First-principles data

Rb2PbNiF6 [Fm-3m] by HSE06 -> magnitude of the largest Ni magnetic moment within atomic spheres 1.75 Bohr magnetons
Sc₂RuPd [P4/mmm, No. 123] by r2SCAN -> single-crystal elastic constant C11 253 GPa, single-crystal elastic constant C12 82.0 GPa, single-crystal elastic constant C13 82.0 GPa, single-crystal elastic constant C33 234 GPa, single-crystal elastic constant C44 52.3 GPa, single-crystal elastic constant C66 57.2 GPa
Ca(H2PO2)2 [C2/c] by r2SCAN+rVV10 -> shear modulus 9.2 GPa, Young modulus 24.2 GPa, Poisson ratio 0.31, crystal density 2.10 g cm⁻³, B 19.7 GPa, universal anisotropy index A^U 1.8 [experimental value: density 2.02 g/cm³ (monoclinic)]
Ba₄AuP₂ [Imma, No. 74] by r2SCAN+rVV10 -> mean net atomic charge of Ba from Bader analysis 1.23 e, mean net atomic charge of Au from Bader analysis -1.04 e, mean net atomic charge of P from Bader analysis -1.85 e
CaNb₂F₁₁ [Ibam, No. 72] by r2SCAN -> formation energy from the elements -3.5 eV/atom
Hf₃Cu₄Si₂ [P6̄2m, No. 189] by r2SCAN -> optical reflectivity R at 450 nm 52 %, optical reflectivity R at 550 nm 51 %, optical reflectivity R at 633 nm 50 %, optical reflectivity R at 650 nm 50 %
Co₂Rh₉Ir [P4/mmm, No. 123] by r2SCAN -> Co-site Vzz 4.50 ×10²¹ V/m², asymmetry parameter of the electric field gradient at Co 0.00, size of the Co NMR quadrupolar coupling CQ 45.7 MHz, frequency of the uppermost Co NQR line 9.79 MHz
Ag₂HgO₄ [I4₁/a, No. 88] by r2SCAN shifted to the HSE06 gap -> refractive index n (λ → ∞) 2.92, ε_inf 8.54, refractive index at a wavelength of 589 nm 3.37, long-wavelength birefringence 0.371, birefringence at 589 nm 0.526, threshold energy for direct absorption of 1 per micrometer 1.90 eV
SrMg₇Ag₅ [Imm2, No. 44] by r2SCAN -> single-crystal elastic constant C44 13.5 GPa, single-crystal elastic constant C55 13.1 GPa, single-crystal elastic constant C66 17.6 GPa
Ti₅Mn₂Ga [I4/mmm, No. 139] by r2SCAN -> L* value 79, a* coordinate in CIELAB color space -2, b* 2, metric chroma C*ab 2
CaLaAgSe₃ [Cmcm, No. 63] by r2SCAN+rVV10 -> nearest-neighbour Ag–Se distance 2.61 angstrom, nearest-neighbour Ca–Se distance 2.98 angstrom, nearest-neighbour La–Se distance 3.00 angstrom
Zr3SiC [Cmcm] by r2SCAN -> absorption cross section per particle volume (C_abs/V) for a small sphere immersed in water, 400 to 700 nm 14 μm²/μm³, absorption cross section per particle volume (C_abs/V) for a small sphere immersed in water, 700 to 1350 nm 7.0 μm²/μm³